formula; space group; system; method; lowest optical phonon at the zone centre (negative if imaginary) [cm⁻¹]
Rb2AsF5; I4mm; using the Cs2AsF5 cell parameters; PET-MAD-S 1.6 (machine-learned potential); -27.48
Ta2Si; P-3m1; -2% (10-10) biaxial strain; MACE-MPA-0 (machine-learned potential); 97.06